Hg [P6/mmm] by r2SCAN+rVV10 => net magnetic moment μ 0.00 Bohr magnetons per atom
SrRh4B4 [Cmmm] by DFT-PBEsol => net magnetic moment μ 0.00 Bohr magnetons per atom